Compound	Space group	System	experiment	Functional	Remark	Result
ordered In₀.₅Al₀.₅As₀.₅Sb₀.₂₅P₀.₂₅	Pm, #6	-	-	r²SCAN+D3(BJ)	doubtful	hole mass (harmonic mean over directions) 0.372 m_e
Al1 In2 P3(010)	Imm2, #44	6.1 Å film	-	RPBE	-	electron affinity 4.46 eV
Ag1 La1 Sb2	P4/nmm, #129	Bi on the Sb site (Bi_Sb) (4-fold site), 6.25% Bi	-	DFT (PBEsol)	-	density of states within about 0.4 eV of the Fermi level 0.292 states/eV per atom
aluminum	-	(110)-cut slab, about 7 Å thick, with Ag for the outermost Al	-	DFT (PBE)	-	density of states within about 0.2 eV of the Fermi level 0.345 states/eV per atom
anti-bixbyite magnesium phosphide	-	Ge on the P site (Ge_P) (site 1 of 2), 1 in 16	-	DFT-LDA	doubtful	substitution energy 2.44 eV
Ba1 O2 S1 Ti1	P4/mmm, #123	-	-	rev-vdW-DF2	doubtful: it includes the strain energy of another functional's geometry	energy of mixing from BaTiO3 and BaTiS3 in the Pm-3m structure 237.6 meV/atom
InN	-	(11-20) film, about 7 Å thick, with Sc for the outermost In	-	DFT (PBE)	-	mean distance to the nearest neighbour 2.066 Å; height between the outermost atoms 5.099 Å; distance from a replaced site to the nearest atom of the rest of the film 2.015 Å
Al5 W1	P6₃22, #182	neutral Al vacancy defect (Vac_Al) (site 2 of 3), 36-atom cell	-	revTPSS	-	density of states within about 0.4 eV of the Fermi level 0.265 states/eV per atom
lanthanum gallate	Imma, #74	neutral La vacancy defect (Vac_La), 30-atom cell	-	optB88-vdW	-	net spin moment of the cell 2.997 μB; largest spin moment on one atom 0.388 μB
AlSb	F-43m	(110) surface, 8.8 Å film	electron affinity 3.65 eV (single crystal, (110) face, photoelectric threshold minus gap)	PBEsol+D3	-	electron affinity 3.99 eV
ordered SiAs₀.₅P₀.₅	-	Ge on the As site (Ge_As) (site 2 of 3) in a sheet, 11.1% Ge	-	revPBE	-	work function 5.38 eV
Al2 Ca1 Si2	P3̄m1, #164	neutral Ca vacancy defect (Vac_Ca), under +1% of biaxial strain in the (0001) plane, 30-atom cell	-	DFT (PBEsol)	-	density of states within about 0.4 eV of the Fermi level 0.253 states/eV per atom